Computed values

* GaSe, sheet: r2SCAN+D3(BJ) electron affinity χ 3.50 eV
* HfS4Sn, sheet: DFT-LDA electron affinity χ 6.61 eV
* In4SSeTe2, sheet: DFT-LDA electron affinity χ 4.38 eV
* BiSbTe3, sheet: r2SCAN meta-GGA electron affinity χ 4.33 eV
* GeSnSe4, sheet: GGA-PBEsol electron affinity χ 5.52 eV
* As4S3Se3, sheet, uniaxial Δa/a_0 = +2% at fixed transverse dimensions, with a the shortest lattice vector: GGA-PBE (remark: doubtful) electron affinity χ 3.66 eV
* GeSSeSn, sheet, uniaxial strain of +1% parallel to the shortest primitive vector: GGA-PBEsol (remark: doubtful: the k-points may have missed a band edge, or a crossing of bands) electron affinity χ 3.73 eV
* Li4OI2, sheet, +0.75% biaxial strain in its plane: DFT-LDA electron affinity χ 1.98 eV
* ZnGeBr6, sheet: GGA-PBE electron affinity χ 5.52 eV
* PtSe2, sheet, ε_biax = +3% in plane: GGA-PBE electron affinity χ 4.43 eV
* PbSe, sheet, ε_biax = +2.4% in plane: GGA-PBEsol electron affinity χ 3.42 eV
* Br8CoZn3, sheet: revTPSS electron affinity χ 5.40 eV